cubic perovskite BaMoO3 (Pm-3m); DFT-LDA; DOS near E_F (about ±0.2 eV) 0.370 states/eV per atom
Fe3AlSi (Pm-3m); GGA-PBE (remark: doubtful: it includes the strain energy of another functional's geometry); enthalpy of formation 0.51 eV atom⁻¹
elpasolite Cl₆Cs₂NaY, at 0.5 GPa; r²SCAN; lattice constant a 10.65 Å; volumetric mass density 3.246 g/cm^3; mean NN distance 2.857 Å; smallest first-neighbour distance of yttrium 2.618 Å; maximum first-shell bond length around yttrium 2.618 Å; relative volume variation -2.080 %; vs measured: Cl6Cs2NaY (elpasolite (cubic K2NaAlF6 type), Fm-3m) at ambient pressure: a = 10.732 Å (powder X-ray diffraction)
Ag₂CuIn (P3m1, No. 156); MACE-MPA-0 (machine-learned potential); bulk modulus K 74 GPa
ordered Ge₀.₅Si₄.₅C (Cm, No. 8), +3% biaxial strain in the (010) plane; r²SCAN; volume per atom 17.3 Å^3/atom
GeO₇SiY₂ (Cm, No. 8), +2% biaxial strain in the (001) plane; r²SCAN; theoretical band gap 4.96 eV
C₂Ge₂NbSi₃ (P3m1, No. 156); GGA-PBEsol; volume per atom 15.6 Å^3/atom
ordered In₁.₅Al₀.₅O₃ (R3, No. 146), +2% biaxial strain in the (10-10) plane, other dimensions held; SevenNet-0 (machine-learned potential); E_strained − E_unstrained 9.846 meV/atom; average of the two in-plane principal stresses (tension taken as positive) 6.326 GPa
Al₄GaN₆Sc (Cm, No. 8); PET-OMat-S (machine-learned potential) (remark: without LO-TO splitting); highest optical phonon frequency at Γ 730 1/cm
Cd₃SSeTe (Imm2, No. 44); Stillinger-Weber (force field); bulk modulus K 50 GPa
La₂LuO₆Y (P3m1, No. 156), at 6 GPa; HSE06@PBE; theoretical minimum direct energy gap 5.707 eV
CN₃Nb₂Ta₂ (I4/mmm, No. 139), at 10 GPa; CHGNet 0.3.0 (machine-learned potential); volume per atom 10.7 Å^3/atom
Ni₂PdSn (Fm-3m, No. 225); DFT-LDA (remark: doubtful: it includes the strain energy of another functional's geometry); enthalpy of formation -0.22 eV atom⁻¹
Cu₅Ta (R-3c, No. 167); MACE-MPA-0 (machine-learned potential); shear modulus (VRH average) 41.53 GPa; VRH Young's modulus 114.5 GPa; elastic stiffness coefficient c11 246.0 GPa; elastic stiffness coefficient c12 154.7 GPa; elastic stiffness coefficient c13 99.58 GPa; elastic stiffness coefficient c33 222.6 GPa
O₈Ti₃V (P-4m2, No. 115); GGA-PBE; net spin moment 0.08 μB/atom
ordered Ba₀.₅Ca₀.₅RuO₃ (Imm2, No. 44); DFT-LDA; net spin moment 0.12 μB/atom